{"formula": "orthorhombic Cd₂Zn₂SSe₃", "sg": "Amm2", "case": "tellurium dopant on a selenium site (Te_{Se}) (site 2 of 2), 1 in 12", "xc": "PBEsol", "substitutional energy [eV]": 0.61}